1. In2Ga2PSbAs2 (space group Pm, no. 6): HSE06 hybrid DFT formation energy -0.32 eV/atom
2. Cr8NiPd (space group Cmmm, no. 65): DFT (PBEsol) (remark: doubtful) formation energy 0.08 eV/atom
3. Nb3Ta2Mo4 (space group P-3m1): HSE06 hybrid DFT (remark: doubtful: it includes the strain energy of another functional's geometry) formation energy -0.17 eV/atom
4. ZnMgPtSb (space group F-43m, no. 216): HSE06 hybrid DFT formation energy -0.26 eV/atom
5. AuInTe2 (space group I-42m, no. 121): r2SCAN meta-GGA formation energy -0.33 eV/atom
6. Cu2ZnIn2Se3S2 (space group Cm, no. 8): DFT (PBEsol) formation energy -0.50 eV/atom
7. Lu2Si2O7 (space group Fd-3m): DFT-LDA formation energy -3.58 eV/atom
8. MgZnS2 (space group R3m): RPA@r²SCAN formation energy -1.43 eV/atom
9. PtCu4 (space group I4/m, no. 87): AM05 formation energy -0.09 eV/atom
10. Ti2W3N5 (space group P-6m2, no. 187): r2SCAN meta-GGA formation energy -0.96 eV/atom
11. Nb6CN5 (space group P-3m1, no. 164): DFT (PBEsol) formation energy -1.09 eV/atom
12. Cs3Rb3Cl2Br4 (space group C2, no. 5): r2SCAN meta-GGA formation energy -2.14 eV/atom
13. In2Br5Cl (space group P1, no. 1): rVV10 formation energy -1.12 eV/atom
14. Sc2Au2CdCu (space group I4/mmm): DFT (PBEsol) formation energy -0.55 eV/atom
15. CuInSe2 (space group P3m1, no. 156): optB88-vdW formation energy -0.37 eV/atom [experimental value: CuInSe2 (I-42d): formation enthalpy -200 kJ/mol]
16. wakefieldite (YVO4): HSE06 hybrid DFT (remark: doubtful: it includes the strain energy of another functional's geometry) formation energy -3.21 eV/atom
17. BaLuO6Br (space group P312, no. 149): WC formation energy -1.64 eV/atom
18. LuSbTe (space group I4/mmm, no. 139): r2SCAN meta-GGA formation energy -1.09 eV/atom
19. InBPAs (space group P3m1): PET-OMAD-S (machine-learned potential) formation energy 0.13 eV/atom
20. LiIrSSe (space group R3m, no. 160): MACE-MPA-0 (machine-learned potential) formation energy -0.49 eV/atom
21. In3AlP2As2 (space group C2): SevenNet-0 (machine-learned potential) formation energy -0.31 eV/atom
22. Y2Hf2O7 (space group C2/m, no. 12): TM (remark: doubtful: it includes the strain energy of another functional's geometry) formation energy -3.54 eV/atom
23. YCuIn (space group C2/m): HSE06 hybrid DFT (remark: doubtful: it includes the strain energy of another functional's geometry) formation energy -0.45 eV/atom
24. Ba2SrS3 (space group Immm): MACE-MPA-0 (machine-learned potential) formation energy -2.09 eV/atom
25. LuAgO2 (space group P63/mmc, no. 194): DFT (PBEsol) formation energy -2.28 eV/atom
26. BaAu2SiSe2Te2 (space group C2, no. 5): HSE06 hybrid DFT formation energy -0.74 eV/atom
27. Sr3ZnIn2 (space group P4/mmm, no. 123): SG4 formation energy -0.31 eV/atom
28. Y2Ag2SeS3 (space group Cm): HSE06 hybrid DFT formation energy -1.52 eV/atom
29. CaMnS2O8 (space group C2/m, no. 12): HSE06 hybrid DFT formation energy -2.00 eV/atom
30. Hf2N2Se (space group P-3m1, no. 164): DFT (PBEsol) formation energy -1.72 eV/atom
31. Cd5Se4Te (space group I4/mmm, no. 139): r2SCAN meta-GGA formation energy -0.59 eV/atom
32. InAl4N4Sb (space group R3m): r2SCAN meta-GGA formation energy -0.86 eV/atom